| formula | symmetry | case | functional | result |
|---|---|---|---|---|
| Au3BiSb2Sn6 | C2/m, no. 12 | uniaxial [001] strain of +1.5% | HSE06 | V/N 26.1 Å3/atom |
| HfIrNbTa | F-43m, no. 216 | - | rSCAN | V/N 17.3 Å3/atom |
| ordered SrSe0.5S0.5 | P4/mmm, no. 123 | - | r2SCAN | average κ_L at 300 K 8.361 W/m-K; lattice thermal conductivity κ_⊥ (normal to c) at 300 K 8.583 W/m-K; lattice contribution to the c-axis thermal conductivity at 300 K 7.917 W/m-K; orientation-averaged phonon thermal conductivity at 300 K for isotopically pure material 8.533 W/m-K |
| As2Be2Sr | P-3m1, no. 164 | - | LDA | hole effective mass (harmonic mean over directions) 0.220 mₑ |
| CuSnTa6 | Pm-3, no. 200 | - | SevenNet-0 (machine-learned potential) | B_0 202 GPa |
| As3B4In2Sb3 | P3m1, no. 156 | - | r2SCAN | mean density of states in a window of roughly ±0.4 eV centred on E_F 0.066 states/eV per atom |
| InBiO3 | R-3 | - | LAK | calculated lowest direct band-gap energy E_dir 2.331 eV |
| Cs3CuF6 | P-1 | - | HISS | maximum site-projected spin moment 1.354 μB |
| inverse perovskite OSnSr3 | - | uniaxial [001] strain of -1.6% | optPBE-vdW | V/N 27.4 Å3/atom |
| CoPtSe4 | P2/m, no. 10 | - | r²SCAN+rVV10 | mean density of states in a window of roughly ±0.2 eV centred on E_F 0.287 states/eV per atom |
| Cl6HfRb2 | R-3, no. 148 | - | PBEsol | low-frequency dielectric constant 8.7 |
| Ge2HfO8Si | C2/m, no. 12 | - | PBEsol | ⟨ε_∞⟩ 4.460; directionally averaged long-wavelength refractive index 2.112; min. optical phonon freq. at Γ (imag. as negative) 31.81 1/cm |